Simulation summary

trinickel boride (Ni3B) (space group Pnma), sulfur at an interstitial site by r²SCAN (remark: with one B atom pushed out of its site, with the framework broken) => binding energy of one added S atom -0.83 eV